Calculated properties

Calculations on Ga on As's site next to N on As's site in zinc-blende GaAs (F-43m) (charge 0, spin 1, about Cs symmetry, nucleus: As with 4 Ga at 2.45 to 2.47 Å, 4.02 Å from the atom with the most spin, mean of 2 alike, the lower in isotropic coupling's size of 2 such) with DD-PBE0 on HSE06 geometries (remark: the ground state is unsure) yield a CQ(⁷⁵As) of 8.48 MHz and an atomic spin population (Voronoi partitioning) of 0.042 electrons.